Q: What does r²SCAN+rVV10 give for MoO2Cl2 adsorbed on a full inhibitor layer of 1,3-dimethylimidazol-2-ylidene (bound by IMe → C5H7N2* + ½ H2; 2.6 per nm²) on bare Mo(110) (1.54 nm² cell) (remark: the inhibitors move aside, over an unknown barrier)?
A: The shortest O–Mo distance between the molecule and the surface (O in the molecule, Mo in the surface) is 2.05 angstrom, the minimum adsorbate–surface Mo–Mo distance is 2.77 angstrom, the vertical position of the precursor's Mo atom relative to the topmost non-hydrogen atom of the unperturbed layer, positive above is -1.9 angstrom and the Q_Bader(adsorbate) is -1.65 e.